Computed values

Task: estimate the r2SCAN+rVV10 result for Ti2RuO7 in P42/mnm.
Answer: formation energy -2.3 eV/atom

Task: estimate the r²SCAN result for orthorhombic Mo2BaO6 in Cmcm.
Answer: density 5.63 g/cm³, energy above competing phases 69 meV/atom, cohesive energy 5.85 eV/atom and states at Fermi level 0.32 per eV per atom

Task: estimate the r²SCAN result for MnFe6H in I4/mmm.
Answer: volume 11 Å³/atom

Q: What does r2SCAN+rVV10 give for tetragonal BiGa5P4 in I-4?
A: The density is 5.17 g/cm³, the energy above competing phases is 50 meV/atom and the cohesive energy is 3.55 eV/atom.

Task: estimate the r²SCAN result for hexagonal Sc4B3Bi in P-6m2.
Answer: volume 17 Å³/atom

Q: What does PET-MAD, harmonic, on a structure that the potential relaxed and DFT didn't give for ZnIn2SiN4 in Pc?
A: The lowest optical phonon at Γ (negative if imaginary) by a learned potential is 103 cm⁻¹, the highest phonon at Γ without the LO shift by a learned potential is 804 cm⁻¹, the lowest phonon among the waves that double the cell (negative if imaginary) by a learned potential is 74 cm⁻¹, the most imaginary phonon (negative, or 0 if there is none) by a learned potential is 0 cm⁻¹, the top of the phonon spectrum by a learned potential is 854 cm⁻¹ and the mean phonon frequency by a learned potential is 411 cm⁻¹.

Q: What does r2SCAN+rVV10 give for orthorhombic SnCa2S4 in Fddd?
A: The volume is 26 Å³/atom.

Q: What does r²SCAN give for PtHfIrO6 in Pmn21?
A: The theoretical least direct gap is 0.29 eV.

Task: estimate the r2SCAN+rVV10 result for monoclinic NiSb2Te5 in C2/m.
Answer: magnetic moment 0.0 μB/atom

Q: What does r2SCAN+rVV10 give for the (110) face of cubic Co4Mo3MgGe4 in P-43m (non-spin-polarized)?
A: The surface energy is 2.6 J/m2.

Task: estimate the r2SCAN+rVV10 result for BiInTe2 in R-3m.
Answer: magnetic moment 0.0 μB/atom

Q: What does r²SCAN give for tetragonal BiInNb3 in P4/nmm?
A: The volume is 22 Å³/atom.

Q: What does r2SCAN+rVV10 give for AuSbS3 in P-1?
A: The magnetic moment is 0.0 μB/atom.

Task: estimate the r²SCAN result for orthorhombic MoAu2PtO6 in Cmmm.
Answer: formation energy -0.8 eV/atom

Q: What does r²SCAN give for orthorhombic Sc2Ba2Se5 in Cmcm?
A: The density is 4.90 g/cm³, the energy above competing phases is 99 meV/atom and the cohesive energy is 4.84 eV/atom.

Task: estimate the HSE result for tetragonal RuGdBa2O5N in I4mm.
Answer: theoretical least direct gap 1.51 eV